orthorhombic ZrNbO4F (P2221), N_O center (next to 1 Nb), 1/16 substitution
functional: DFT (PBEsol)
total spin magnetic moment of the cell: 1 μ_B
largest atomic spin magnetic moment: 0.586 μ_B

Co3Ag2Al (C2/m), (100) surface, 4.1 Å film
functional: PBEsol+SOC
specific surface energy: 1.86 J/m^2

ZnCdHgO3 (C2/m)
functional: DFT (PBEsol)
ΔEf: -0.90 eV/atom

hexagonal Sc6IrAs2 (P-62m)
functional: DFT (PBEsol)
near-Fermi-level density of states (DOS, window half-width ≈ 0.2 eV): 1.256 states/eV per atom
arithmetic mean of the Voigt and Reuss shear moduli: 45.03 GPa
E_Hill: 116.5 GPa
elastic modulus C11: 146.4 GPa
elastic modulus C12: 78.37 GPa
elastic modulus C13: 67.25 GPa

IrCo2Al, (110) film, thickness ≈ 7 Å, Ga substituted for the outermost Al
functional: PBEsol+DMFT
highest long-lived on-site d-electron moment in the paramagnetic (PM) phase: 0.523 μ_B
largest equal-time local magnetic moment of any d shell: 1.524 μ_B
mass enhancement factor: 1.547

tetragonal Sc4CoCu3 (P4/mmm), Au_Cu center (site 1 of 2), 1/12 substitution
functional: r2SCAN+rVV10
remark: doubtful
total spin magnetic moment of the cell: 2.545 μ_B

monoclinic SbAsTe3 (C2/m), Pb_Sb center, 1/6 substitution
functional: r2SCAN+rVV10
substitution energy E_sub: -0.19 eV

monoclinic Ge6Si3C (Cm), Bi_Ge center (site 3 of 6), 1/18 substitution
functional: PET-OMat-S (machine-learned potential)
substitution energy E_sub: 1.64 eV